PBEsol + Boltzmann transport with a constant mean free path predicts that Ca2Cu (No. 62) (r2SCAN cell and atomic positions, with c > a > b) (remark: not checked against measurements; without dispersion, so weakly bound layers or chains may lie too far apart) has a transverse orbital magnetoresistance Δρ/ρ at Bλ = 100 T nm (averaged over three axes) of 4.2 %, a transverse orbital magnetoresistance Δρ/ρ at Bλ = 1000 T nm (averaged over three axes) of 93 %, an orbital LMR at B × MFP = 100 T nm (mean of three axes) of 1.5 % and an orbital LMR at B × MFP = 1000 T nm (mean of three axes) of 29 %.

DLPNO-CCSD(T)/CBS//B3LYP-D4 plus ωB97M-V/SMD solvation with no outer waters predicts that the substitution step from [WO2F(OH)2(H2O)]⁻ to [WO2F2(OH)(H2O)]⁻ in water (HF consumed, H2O released) (remark: not checked against measurements, and ωB97M-V/SMD's mean absolute error on binding constants is 8.1 log units) has a log K at 25 °C of 7.7.

DFT-r2SCAN predicts that the C–Zr complex (CO–ZrHf) in monoclinic hafnium oxide (charge -2, on the O site with 4 Hf at 2.14 to 2.25 Å, atom: C with 1 Zr at 2.10 Å, 3 Hf at 2.10 to 2.16 Å and 3 O at 2.64 to 2.73 Å, part of the defect) has a QTAIM atomic charge of C in the ground state of -1.82 e.

r²SCAN+rVV10//rev-vdW-DF2 gives SiHF2 adsorbed on the Rh(111) surface (remark: the same calculation in rev-vdW-DF2 missed its lab check; the slab's lower magnetic state isn't used) a formation energy taking HF(g), SiH4(g) and H2(g) as reference states of -3.91 eV.